DFT results

Cd₅S₂Se₃ [Cm, no. 8], Mg atom occupying a Cd lattice site (site 4 of 5), 1-in-15 replacement / M11-L / calculated maximum bandgap in the neighbourhood of the Fermi energy: 1.356 eV / calculated energy of the lowest unoccupied state relative to the highest occupied state: 1.356 eV